Crystal & Symmetry & Method & Elastic modulus C$_{33}$ [GPa] & Elastic modulus C$_{44}$ [GPa] & Isotropic Poisson ratio (VRH) & Longitudinal wave velocity of the polycrystalline aggregate [km s⁻¹] & Polycrystalline transverse sound velocity [km s⁻¹] & θ$_D$^el [K] \\
\hline
Mg$_6$Rh$_2$Pd & P$\bar{3}$m1, No. 164 & DFT-PBEsol & 158.3 & 34.57 & 0.290 & 5.141 & 2.797 & 364.4 \\